Calculated properties

crystal & space group & case & functional & remark & result \\
\hline
CePtIn & P-62m, no. 189 & - & HSE06 & doubtful: it includes the strain energy of another functional's geometry & energy of formation -1.1 eV per atom \\
BaGaAlTe4(100) surface & P4/nbm, no. 125 & 8.4 Å slab & PBEsol & - & calculated smallest direct gap 1.633 eV \\